Computed values

formula & space group & system & theory & remark & result \\
\hline
TaC & Fm-3m & V_C–O complex & PBEsol on rescaled r2SCAN geometries & not checked against measurements & log10 of the vacancies per host atom needed to trap half of the O (100 °C) -66.3; log10 of the vacancies per host atom needed to trap half of the O (400 °C) -36.9; log10 of the vacancies per host atom needed to trap half of the O (800 °C) -23.3 \\
Ir(acac)(CO)2 adsorbed on Ir(111) precovered with 11.2 Al per nm² & - & 1.61 nm² cell, acac: acetylacetonate & optB88-vdW//rev-vdW-DF2 & the same calculation in rev-vdW-DF2 missed its lab check on clean surfaces; the surface itself rearranges; a bond is so stretched that an adsorbate may be little more than its pieces; the layer rearranges into a higher form than its reference, and a lower one may exist; it may split as it lands; the search may have missed a lower arrangement of the layer; it binds differently on the clean surface & change in adsorption energy from the clean surface (positive if weaker) -1.11 eV \\
bare W(110) & - & reaction HfCl4 → HfCl3* + Cl* at a full inhibitor layer of butanoic acid (bound by nPrCOOH → C4H7O* + O* + ½ H2; 4.0 per nm²), less one molecule per cell,, 1.48 nm² cell & r2SCAN+rVV10 & not checked against measurements; from a constrained structure, not a true saddle; the inhibitors move aside, over an unknown barrier & transition-state energy (relative to the separated reactants) -2.44 eV; shift of the transition-state energy by the inhibitor (inhibited less uninhibited surface, each at its best site) 0.58 eV \\
amorphous In-Zn oxide (In:Zn = 1:1) & - & In atom (bonded to 5 O at 2.07 to 2.32 Å), defect-free, quenched sample 3 & HSE06 on r2SCAN geometries & such values missed their lab check, which had only other elements; a learned potential made the glass & quadrupole coupling C_Q of ¹¹⁵In 195 MHz \\
reaction Rh(CH2CHCHCH2)(Cp)* → Rh(Cp)* + CH2CHCHCH2* on Rh(111) & - & - & rev-vdW-DF2 & DFT didn't follow the whole path & Rh-C distance in the transition state (breaking bond) 2.12 Å; magnitude of the transition state's imaginary frequency (rigid slab) 52 cm-1; net Bader charge on the adsorbate in the transition state -0.05 e; zero-point correction to the forward barrier -0.03 eV \\
a free-standing (100) film of 6 cation layers cut from monoclinic (P21/c) ZrO2 & - & with 2 HCl taken up on each face per 28 Å² cell & PBEsol on r2SCAN+rVV10 geometries & not checked against measurements; sensitive to the arrangement of H & magnitude of the difference between its faces' vacuum levels 0.00 eV \\
cuprite Cu2O & - & H_i, most favourable atomic arrangement for each defect charge & HSEsol & not checked against measurements & relaxation volume (charge 0) 2.1 Å³ \\
Te-alloyed polar Pca2₁ ZrO2 with Te on 3.12% of cation sites & - & fully relaxed (zero stress), one Zr31TeO64 SQS realization, single ferroelectric domain, Voigt axes 1 ∥ long lattice vector and 3 ∥ P counted from fluorite & DFT-r2SCAN & not checked against measurements & elastic constant C44 86 GPa; elastic constant C55 84 GPa; elastic constant C66 117 GPa \\
P in place of one Al atom 4.3 Å below the Al/Rh-terminated RhAl(110) surface & - & - & rev-vdW-DF2 & this method missed its lab check on pure metals & substitution energy (P taken from gaseous PH3 minus 3/2 H2, Al returned to solid Al) 1.76 eV \\
gaseous Ni(CO)(PF3) & - & name: carbonyl(trifluorophosphine)nickel & binary-encounter-Bethe (BEB) theory on Hartree-Fock orbitals with an ωB97M-V threshold & not checked against measurements; its ionization threshold is unsure; Hartree-Fock's electronic state may differ from DFT's & peak total electron-impact ionization cross section 11.1 Å²; electron energy at the peak of the ionization cross section 118 eV \\
Si0.5Ge0.5 (001) 2x1, clean, fully strained to Si, in-plane strain −2.0% & - & reaction SiH3CH3(g) → SiH2CH3* + H* (dissociative adsorption) at the two atoms of one dimer (bare Ge and bare Ge), 2.36 nm² surface cell & r2SCAN+rVV10 & this method missed its lab check on barriers; one random arrangement of the alloy & activation barrier (from the adsorbed state) 0.64 eV; transition-state energy (relative to the separated reactants) 0.12 eV; reverse barrier 1.74 eV; overall barrier (largest rise from any state to a later one) 0.64 eV \\
gas-phase dissociative electron attachment e⁻ + Ir(C5Me5)(CO) → Ir(CO) + C5Me5⁻ & - & - & ωB97M-V//ωB97X-D3(BJ) & not checked against measurements; a ground state's spin is unsure & thermochemical threshold energy at 0 K 2.01 eV \\
loss of one H atom from adsorbed PH2 to the surface, forming PH* and H*, on Al-terminated CuAl2(001) (θ phase) & - & - & optB88-vdW//rev-vdW-DF2 & the same calculation in rev-vdW-DF2 missed its lab check & activation barrier from the adsorbed reactant 0.45 eV \\
amorphous Al2O3 with 7.2 OH per nm² & - & MoO2Br2 adsorbed on a full inhibitor layer of bis(dimethylamino)dimethylsilane (bound by SiMe2(NMe2)2 + H* → SiC4H12N* + C2H7N; 1.8 per nm²), less one molecule per cell,, 1.11 nm² cell & rev-vdW-DF2//r2SCAN+rVV10 & not checked against measurements; includes a rearrangement of the surface; one patch of a glass that a learned potential made; the slab has a lower form & molecular adsorption energy (negative if bound) -1.23 eV \\
zircon (ZrSiO4) & - & In_Zr & DD-RSH-CAM & a lower state may be missing; the carriers may be the host's own; a charge may not be stable; a further charge may be stable; this method missed its lab check & highest stable charge 1 e \\
gaseous NbBr2 & - & name: niobium dibromide & r2SCAN-D4//ωB97X-D3(BJ) & not checked against measurements; a ground state's spin is unsure & adiabatic electron affinity 1.66 eV; anion vertical detachment energy 1.87 eV \\
Ru-for-Hf substitution in a freestanding 1T-phase HfS2 monolayer & - & - & r2SCAN+rVV10 & such values missed their lab check & transition level above valence band (-1/-2) 1.46 eV; transition level below conduction band (-1/-2) 0.16 eV; transition level relative to the vacuum level (-1/-2) -5.25 eV \\
beta-Si3N4 & - & H_i-V_N pair, charge +1, spin 1/2, on the N site with 3 Si at a mean 1.73 Å, about Cs symmetry, nucleus: Si with 3 N at 1.71 to 1.73 Å, with the most spin & PBEsol on HSE06 geometries & this charge is never the stable one & net spin on the atom (in its Voronoi cell) 0.196 electrons \\
Ca_i in a-C:H with 36 at.% H & - & most stable site in each amorphous cell, cell-averaged & HSE06 on r2SCAN geometries & not checked against measurements; the glass is a bond-switching model; charge or spin leaves the guest in some cells & transition level above valence band (+2/+1) 0.43 eV \\
gas-phase reaction ZnCl(NEt2) → ZnCl(NHEt) + C2H4 & - & - & r2SCAN-D4//PBE0-D3(BJ) & not checked against measurements & reaction enthalpy at 298 K 90.6 kJ/mol \\
a 2-atom Cu cluster on TiN(111), with a full layer of O in the places of the next N, and H on one O in three & - & unreacted with the surface & r2SCAN+rVV10 & this method missed its lab check; an idealized termination & energy of the heaped or upright form less the flat-lying form -0.09 eV \\
polar orthorhombic (Pca21) Hf0.5Zr0.5O2 with Y on 6.25% of the cation sites and compensating vacancies on 1.56% of the O sites & - & (001) film at 0% biaxial strain, one quasi-random Hf15Zr15Y2O63 cell, single domain, axis 1 the long one and 3 along the polarization as counted from fluorite & DFT-r2SCAN & not checked against measurements & piezoelectric constant e33 -1.25 C/m²; piezoelectric constant e31 -1.53 C/m²; piezoelectric constant e32 -1.54 C/m²; piezoelectric constant e15 -0.24 C/m²; piezoelectric constant e24 0.64 C/m² \\
gas-phase reaction Mo(OEt)6 → Mo(OH)(OEt)5 + C2H4 & - & - & PBE0-D3(BJ) & not checked against measurements & reaction enthalpy at 298 K 85.1 kJ/mol; reaction entropy at 298 K and 1 bar 180 J/(mol K) \\
rutile-structured TiO2 with 2 aluminum substituted for titanium and 1 missing oxygen atom per 12 formula units & - & one quasi-random cell, stress-free, space group P1, the ideal rutile cell's axes a ≤ b, single domain at 0 K and fixed strain & DFT-PBEsol & the same calculation in r2SCAN+rVV10 missed its lab check; the cell is polar, so this may be a frozen ferroelectric's response; undoped rutile TiO2 comes out much too soft & permittivity between fields of ±1 MV/cm (along c) 168; polarization induced by 1 MV/cm (along c, in the stiffer sense) 13.75 μC/cm²; energy density stored at 1 MV/cm (along c, in the stiffer sense) 6.24 J/cm³; polarization induced by 1 MV/cm (along c, in the softer sense) 15.76 μC/cm²; energy density stored at 1 MV/cm (along c, in the softer sense) 7.16 J/cm³ \\